DFT results

Be₂ZnCd₂SSe₄ (space group Cm, monoclinic), P1 order with 50% unlike pairs / DFT-PBEsol / computed energy band gap 1.55 eV